Calculated properties

Q: What does hybrid DFT (HSE06) give for HgIn2Se4 [P-42m]?
A: The lowest optical phonon frequency at Γ (imaginary shown as negative) is 40.49 cm^-1.

Task: estimate the hybrid DFT (HSE06) result for Rb2NaHgF6 [Fm-3m].
Answer: lowest optical phonon frequency at Γ (imaginary shown as negative) -476.6 cm^-1

Task: estimate the PET-OMAD-S (machine-learned potential) result for Sr4GeSe5 [I4].
Answer: lowest optical phonon frequency at Γ (imaginary shown as negative) 51.29 cm^-1

Task: estimate the DFT (r2SCAN) result for YSc2InN4 [Cmmm].
Answer: lowest optical phonon frequency at Γ (imaginary shown as negative) 127.3 cm^-1

Q: What does PET-OMat-S (machine-learned potential) give for CuMg3Zn2 [Amm2] (using the AgMg3Zn2 cell parameters)?
A: The lowest optical phonon frequency at Γ (imaginary shown as negative) is 66.12 cm^-1.

Task: estimate the DFT (r2SCAN) result for BaSr3Ni4Si4 [I4mm] (under 3 GPa pressure).
Answer: lowest optical phonon frequency at Γ (imaginary shown as negative) 86.02 cm^-1

Q: What does HSE12s give for C40 TaGe2 (under 10 GPa pressure)?
A: The lowest optical phonon frequency at Γ (imaginary shown as negative) is 73.76 cm^-1.

Task: estimate the PET-MAD-S 1.6 (machine-learned potential) result for Cu2CdSnTe4 [I-42m] (+2.25% uniaxial deformation along [100]).
Answer: lowest optical phonon frequency at Γ (imaginary shown as negative) 44.02 cm^-1

Task: estimate the PET-OMat-S (machine-learned potential) result for Ag2CuGeS4 [I-4].
Answer: lowest optical phonon frequency at Γ (imaginary shown as negative) 43.06 cm^-1

Task: estimate the DFT (r2SCAN) result for HfScInAl [I4/mmm].
Answer: lowest optical phonon frequency at Γ (imaginary shown as negative) 99.97 cm^-1

Task: estimate the hybrid DFT (HSE06) result for ZrPt2Cu [I4/mmm].
Answer: lowest optical phonon frequency at Γ (imaginary shown as negative) 117.7 cm^-1

Q: What does r2SCAN+rVV10 give for Hf2NbSe2Te4 [P3m1]?
A: The lowest optical phonon frequency at Γ (imaginary shown as negative) is 18.37 cm^-1.